Calculated properties

| formula | symmetry | system | method | result |
|---|---|---|---|---|
| tetragonal Al2GeTe4 | I-4 | - | HSE06 with spin–orbit coupling | intrinsic carrier density at 600 K 2.3e+16 cm^-3; intrinsic carrier density at 900 K 7.3e+17 cm^-3 |
| stage-1 rubidium graphite | - | mobile holes (h⁺) | HSE06 with spin–orbit coupling | thermopower S with 1e+18 carriers/cm³ at 600 K -11 uV/K; thermopower S with 1e+19 carriers/cm³ at 600 K -11 uV/K; thermopower S with 1e+20 carriers/cm³ at 600 K -11 uV/K; thermopower S with 1e+21 carriers/cm³ at 600 K -12 uV/K |